Simulation summary

Calculations on Cu₂MgGeSe₄ (space group No. 121) with r²SCAN yield a high-frequency dielectric constant of 9.51, a wavenumber of the lowest optical phonon at the Γ point of 60 cm-1, a maximum zone-center phonon frequency with LO-TO splitting of 303 cm-1 and a dielectric factor 1/ε∞ − 1/ε0 in the Fröhlich coupling of 0.0187. Calculations on InNb₃O₉ (space group No. 4) with r²SCAN yield a high-frequency dielectric constant of 5.41, a wavenumber of the lowest optical phonon at the Γ point of 57 cm-1, a maximum zone-center phonon frequency with LO-TO splitting of 959 cm-1 and a mean polar phonon frequency of 119 cm-1. Calculations on BaPbSi₂O₆ (space group No. 4) with r²SCAN yield a high-frequency dielectric constant of 3.16, a wavenumber of the lowest optical phonon at the Γ point of 39 cm-1 and a maximum zone-center phonon frequency with LO-TO splitting of 1075 cm-1. With HSEsol, we obtain for Cs₂SnP₂ (space group No. 72) a high-frequency dielectric constant of 5.26, a wavenumber of the lowest optical phonon at the Γ point of 37 cm-1 and a maximum zone-center phonon frequency with LO-TO splitting of 341 cm-1. With r²SCAN, we obtain for zinc-blende ZnS (space group No. 216) a high-frequency dielectric constant of 5.43, a wavenumber of the lowest optical phonon at the Γ point of 273 cm-1 and a maximum zone-center phonon frequency with LO-TO splitting of 342 cm-1. Measurements on ZnS (F-43m) find an electronic permittivity of 5.1 (zinc blende). With HSE06, we obtain for HgTeO4 (space group P2/c) a high-frequency dielectric constant of 3.67, a wavenumber of the lowest optical phonon at the Γ point of 49 cm-1 and a maximum zone-center phonon frequency with LO-TO splitting of 836 cm-1. Calculations on NiGe(BO₃)₂ (space group No. 148) with HSE06, on the structure from r2SCAN+U yield a high-frequency dielectric constant of 3.46. With r2SCANh, we obtain for lithium orthoarsenate (Li₃AsO₄) (space group No. 31) a high-frequency dielectric constant of 2.61, a wavenumber of the lowest optical phonon at the Γ point of 135 cm-1 and a maximum zone-center phonon frequency with LO-TO splitting of 918 cm-1.